Simulation summary

Compound  Symmetry  Case  Theory  Remark  Result
molybdenum diffusing through bulk rhodium  -  -  r²SCAN  this method missed its lab check  energy difference between substitutional Mo and the most stable state of Mo there 0.00 eV; substitutional molybdenum–rhodium vacancy pair energy relative to the most stable molybdenum state there 1.73 eV
monoclinic HfO2  -  Si_Hf-Si_Hf associate, net spin 1 μB at charge +1 and 0 μB at charge 0  r²SCAN  such values missed their lab check  effective harmonic phonon energy of the q = +1 potential energy curve in the +1/0 configuration coordinate diagram 26 meV; structural relaxation energy of the q = 0 state from the atomic positions of the q = +1 state 1.46 eV; Huang–Rhys factor S for relaxation in charge state 0 from the geometry of charge state +1 40; effective harmonic phonon energy of the q = 0 potential energy curve in the +1/0 configuration coordinate diagram 32 meV; emission FWHM at 0 K for electron capture in charge state +1 0.62 eV
bare (110)-oriented molybdenum surface  -  ordered monolayer of the phosphonic acid C18H39O3P (R-PO(OH)2 → RPO3H* + ½ H2, R = octadecyl)  BEEF-vdW on rev-vdW-DF2 geometries  not checked against measurements; a small difference, which magnifies errors  grafting energy per additional molecule between grafting densities of 3.58 and 4.09 nm⁻² (negative = favourable) -3.5 eV
OH-terminated α-Al2O3(0001) with 15.3 bridging OH nm⁻²  -  band of the antisymmetric C-H stretch of CH3 bonded to Si (the higher in wavenumber of 2 such; 2 modes per cell) at the reacting site after the step O-H* + O-SiMe2(NMe2)* → (O)2SiMe2* + HNMe2 (earlier: SiMe2(NMe2)2 binds at O-H and loses NMe2 as HNMe2), 1.4 nm² cell  GGA-PBEsol  not checked against measurements; the product may have lower forms  IR band intensity per simulation cell (electric field along the surface normal) 2.7 km/mol
alpha-quartz SiO2  -  B_Si-Li_i associate, charge -1, spin 1/2, about C1 symmetry, nucleus: Si with 4 O at 1.60 to 1.63 Å, 3.17 Å from the atom with the most spin  PBEsol on HSE06 geometries  this charge is never the stable one; the isotropic part lacks core polarization  ²⁹Si isotropic hyperfine coupling constant -41.4 MHz; axial spin-dipolar term b of the ²⁹Si A-tensor (A∥ = a_iso + 2b) -2.28 MHz
In-Zn-O in the amorphous phase (In:Zn at. ratio 1:3)  -  O atom (bonded to 2 In and 1 Zn; 3.90 Å from the defect) at interstitial H (charge -1; as a hydroxyl; nearest metals Zn at 2.5 Å, In at 2.5 Å, Zn at 2.6 Å, In at 2.7 Å and Zn at 2.7 Å)  LAK on r²SCAN geometries  such values missed their lab check; a learned potential made the glass; it may ionize in a larger cell; metals trap two of the electrons, and in HSE06 such forms are almost never as stable as charge +1  nuclear quadrupole coupling constant C_Q of ¹⁷O -2.72 MHz
trigonal Ta2N  P-31m, No. 162  dissolved Cr, rich limits set by the pure elements or spontaneous vacancies, ignoring other compounds  PBEsol on r²SCAN geometries  the same calculation in r2SCAN missed its lab check  equilibrium activation energy Q for diffusion via Ta vacancies in the Ta-rich limit, measured from its lowest-energy site 5.57 eV; Q (V_Ta mechanism, equilibrium, N-rich, from the most stable site) 3.99 eV
bare bixbyite In2O3(111)  -  O atom (bonded to Mo, and to In of the surface) of intact adsorbed MoO2Cl2, coverage 0.56 per nm²  r²SCAN+rVV10  at best metastable, as a reacted form is lower  d(O–Mo) 1.74 angstrom; r(O_ads–In_surf) 2.31 angstrom; Δz above the uppermost heavy atom of the adsorbate-free surface 1.2 angstrom
(10-10)-oriented AlN whose outermost Al atoms each carry one OH and whose outermost N atoms each carry one H  -  Si atom (in SiH3; bonded to 3 H, and to O of the surface) of the adsorbed product of the step O-H* + SiH3(NiPr2) → O-SiH3* + HNiPr2, coverage 1.08 per nm²  r²SCAN ΔSCF on r²SCAN+rVV10 geometries  not checked against measurements; the surface is metastable, as it has a lower form; the product may have lower forms  Si 2p3/2 core-level shift (CLS) referenced to Si coordinated by 3 H and N in gas-phase SiH3(NiPr2) -0.28 eV; initial-state Si 2p3/2 core-level binding-energy shift (reference: Si bonded to 3 H and N in gaseous SiH3(NiPr2)) 0.40 eV; relaxation part of the Si 2p3/2 core-level binding-energy shift relative to Si with 3 H and N neighbors in isolated gas-phase SiH3(NiPr2) -0.68 eV
H3PO4-induced B–O bond rupture in aqueous solution for the borosilicate glass model B(OH)F-OSi(OH)3  -  3 further explicit waters, etchant at 1 mol/L, associative path  ωB97M-V/C-PCM//B3LYP-D4  this method missed its lab check  G(reactant complex) − G(separated reactants) at 25 °C 7.4 kJ mol⁻¹; ΔG(IM2) relative to isolated reactants (adduct, T = 25 °C) 22.3 kJ mol⁻¹
oxygen interstitial near the interface between orthorhombic Hf0.5Zr0.5O2(100) and amorphous Al2O3  -  4.7 Å into the orthorhombic Hf0.5Zr0.5O2 from interface 2, bonded to 1 Hf + 2 Zr at charge 0, bonded to 2 Hf + 2 Zr at charge -2  HSE  one site in one model; a metastable level; the defect moves or rebonds away from this site; its depth differs with its charge; this method missed its lab check  trap level Et(0/-1) referenced to EV of orthorhombic Hf0.5Zr0.5O2 2.84 eV; (0/-1) transition level below the conduction band minimum of orthorhombic Hf0.5Zr0.5O2 2.73 eV; 0/-1 CTL referenced to the VBM of amorphous Al2O3 2.63 eV; trap depth below the conduction band of amorphous Al2O3, 0/-1 transition 2.81 eV; trap level Et(-1/-2) referenced to EV of orthorhombic Hf0.5Zr0.5O2 1.78 eV; (-1/-2) transition level below the conduction band minimum of orthorhombic Hf0.5Zr0.5O2 3.78 eV
interstitial F in amorphous In-Zn oxide (In:Zn = 5:1)  -  -  HSE  a learned potential made the glass; not checked against measurements; a lower hop is often missed; one hop doesn't show how mobile it is  spread (standard deviation) across sites of the lowest one-hop diffusion barrier of F, charge -1 0.47 eV
bare Si(100) p(2x2) slab with tilted dimers  -  one impact of a neutral 25 eV C atom, incident along the normal, aimed at a point 0.1 Å from the highest Si atom, on a line that passes 0.10 Å from Si at the top and 1.82 Å from Si 1.4 Å below the top, slab at 0 K  r²SCAN molecular dynamics  not checked against measurements; not converged with the k-mesh; one trajectory, not a mean  number of the slab's bonds left broken between the atoms that remain, after relaxing 2; number of bonds newly made in the slab between the atoms left, after relaxation 8
bare In0.5Ga0.5As(110) slab  -  etch step *GaCl + HCl(g) → *GaCl-Cl + H (on 1 As), where Cl is shared with In (HCl splitting its H-Cl bond; once the site has reacted with 1 HCl), 1.46 nm² cell  transition-state theory on RPBE//r²SCAN+rVV10  not checked against measurements; a barrierless path may exist; the alloy is an ordered stand-in; the molecule first splits at other atoms  log10 of the reaction rate per free site in s⁻¹ from the gas phase at 1 Torr and 600 °C 1.5; log₁₀(k / 1 s⁻¹), barrier crossing from an intermediate, T = 25 °C 3.5; log₁₀(k / 1 s⁻¹), barrier crossing from an intermediate, T = 250 °C 7.4; log₁₀(k / 1 s⁻¹), barrier crossing from an intermediate, T = 600 °C 9.5
hydroxylated anatase TiO2(001), with 4.7 terminal OH per nm²  -  C atom (bonded to 2 O and C) of intact adsorbed EtCOOH, coverage 0.78 per nm²  HSE06 ΔSCF on r²SCAN+rVV10 geometries  the real surface's full reconstruction is left out; less sure, as electrons probably drifted into a level that the hole pulls down  binding energy Eb of the carbon 1s level with respect to the vacuum level of the surface without adsorbates (calibrated to one measured line) 295.02 eV
cubic Y2O3  Ia-3, No. 206  Ca_Y-H_i associate, in its lowest form at each charge  HSE  the supercell may bias an open shell's anisotropy; not checked against measurements  ΔE^f (q = +1, EF = Ev, hydrostatic, ΔV/V0 = -1.5%) 84 meV; ΔE^f (q = +1, EF = Ev, hydrostatic, ΔV/V0 = +1.5%) -88 meV; formation energy shift for q = +1 at EF = EV under -2% in-plane biaxial strain on (001), energetically preferred orientation -57 meV; formation energy shift for q = +1 at EF = EV under +2% in-plane biaxial strain on (001), energetically preferred orientation -156 meV; formation enthalpy change of the defect in charge state +1 with uniaxial loading along [110] to -1% strain, preferred orientation, Fermi energy at the valence-band edge -8 meV; formation enthalpy change of the defect in charge state +1 with uniaxial loading along [110] to +1% strain, preferred orientation, Fermi energy at the valence-band edge -45 meV
first transition state in the aqueous cleavage of the Si-C bond of Si(OH)2F-CH2SiH3 (a cluster model of SiC or SiCO) by two HF  -  3 further explicit waters, etchant at 1 mol/L, its parts already together, associative path; at this point: Si-F forms  ωB97M-V/SMD//B3LYP-D4  -  Si-C Wiberg bond order (bond to the leaving group) 0.78; q_IAO(central Si) 1.88 e; q_IAO(leaving C) -1.13 e; Wiberg bond order of the Si–F bond being formed 0.17
the reaction Rh(CH2CHCH2)(CO)2* → Rh(CO)2* + CH2CHCH2* on Si-terminated MnP-type RhSi(011) (axes b < a < c) precovered with 3.8 CH2CHCH2 per nm²  -  1.58 nm² cell  rev-vdW-DF2  the layer has a lower arrangement that the search missed; the saddle has no imaginary mode on a rigid slab; the surface itself rearranges  Rh–C distance in the transition state, breaking bond 3.21 angstrom; Q_ads^TS (Bader, net) -1.36 e; change in forward activation energy on including zero-point energy -0.07 eV
zincblende GaP  -  Au_Ga, charge +1, spin 3/2, about Td symmetry, nucleus: Au with 4 P at 2.42 Å, part of the defect and with the most spin  HSE  the ground state is unsure  Voronoi spin population of the atom 0.497 electrons; l = 0 projected spin population in the atom's PAW sphere -0.017 electrons; integrated p spin density inside the atomic PAW sphere 0.147 electrons; Nd↑ − Nd↓ in the atom's PAW sphere 0.276 electrons
w-AlN:Y with Y at 33.3% of cation sites  -  (0001) film at 0% biaxial strain, one quasi-random Al32Y16N48 cell, uniform polarization reversal through the layered hexagonal structure  r²SCAN+rVV10  this method missed its lab check; real films switch at far lower fields  intrinsic coercive field from the maximum slope of the switching path, forward 30.3 MV/cm; intrinsic coercive field from max. dE/dP along the path, backward switching 30.7 MV/cm
gaseous cyclopentadiene (CpH)  -  C atom (bonded to H and 2 C; C-C 1.35 to 1.49 Å; one of 2 alike), isolated molecule  all-electron r²SCAN ΔSCF on r²SCAN+rVV10 geometries  -  C 1s BE shift from C with 4 bonded H neighbors in CH4 vapor -0.85 eV
Si0.5Ge0.5(100)-(2×1) surface, each dimer atom capped by one Cl  -  etch step Cl(g) → Cl (on its neighbour Si), with none of the surface's bonds parted (the first reaction of Cl• near the Si-Si back bond of (*GeCl)(*Si)2SiCl), near the site: one Si atom starts bonded to Si at 2.35, Ge at 2.38, Ge at 2.40, Ge at 2.40 Å, 1.22 nm² cell  r²SCAN+rVV10  its electronic state is in doubt; one random arrangement of the alloy; the etchant has already bound at the start; the saddle may be that of another motion  ZPE correction to Ea, referenced to the start of the path -0.01 eV
β-Si3N4(0001) with 6.0 NH2 and 6.0 NH per nm²  -  band of the skeletal bend at CH bonded to two C and Ru (mixed with the antisymmetric Ru-C stretch of CH bonded to two C and Ru; the lower in wavenumber of 2 such; 2 modes per cell) at the reacting site after the step N-H* + RuCp2 → N-Ru(C5H5)* + CpH, 1.5 nm² cell  r²SCAN+rVV10  such values missed their lab check in r2SCAN+rVV10; the product may have lower forms  harmonic vibrational frequency (intensity-weighted average) 584 1/cm; harmonic vibrational frequency upon H-to-D isotopic substitution 518 1/cm
amorphous InGaZnO_x (In/Ga/Zn molar ratio 1/1/2)  -  O atom (bonded to 2 In, 1 Ga and 1 Zn; 3.30 Å from the defect) at an O vacancy holding one H (charge +1; as H on metal; the missing O was bonded to 1 In and 2 Zn; nearest metals Zn at 1.9 Å, Zn at 1.9 Å, In at 2.8 Å, Ga at 3.2 Å and Ga at 3.4 Å)  r²SCAN  not checked against measurements; a learned potential made the glass; without the cell's charged background, about 0.2 eV higher per unit of positive charge; with the core hole its sign may differ  initial-state ΔBE(O 1s) vs. the O mean in the defect-free film 0.99 eV; initial-state O 1s core-level binding energy shift relative to the same atom in the defect-free structure 0.10 eV